Simulation summary

WC run on SrCuBi (space group P4/nmm, No. 129), La incorporated on the Sr sublattice, 1 in 8 finished: near-Fermi-level density of states (DOS, window half-width ≈ 0.4 eV) = 0.219 states/eV per atom
WC run on La2Pt4Ga3Si (space group C222, No. 21), neutral Ga vacancy (5-fold site), 30-atom cell finished: near-Fermi-level density of states (DOS, window half-width ≈ 0.4 eV) = 0.531 states/eV per atom